LAK on r2SCAN geometries predicts that an O atom (bonded to 3 In and 1 Ga; 2.70 Å from the defect) at interstitial H (charge -1; as a hydroxyl; nearest metals Ga at 2.3 Å, Ga at 2.4 Å, Ga at 2.7 Å, Zn at 2.7 Å and Zn at 2.7 Å) in glassy InGaZnO4 (remark: such values missed their lab check; a learned potential made the glass; the structure isn't a minimum in HSE06; it may ionize in a larger cell; metals trap two of the electrons, and in HSE06 such forms are almost never as stable as charge +1; includes a lasting rearrangement of the glass) has a ¹⁷O quadrupole coupling constant (C_Q) of -1.91 MHz.